Calculated properties

In12Ga11Ge2P23 in Pm, start: HSE06 by GW (G0W0 from HSE06) → calculated energy band gap 0.8 eV
Fe8Al2Si in C2/m by r2SCAN meta-GGA → calculated energy band gap 0.0 eV
triclinic Mg2Nb2O7 in P1, nonmagnetic calculation by r2SCANh → calculated energy band gap 4.8 eV
Rb5Gd2Sc3O10 in Cmcm by HSE06 hybrid DFT → calculated energy band gap 5.0 eV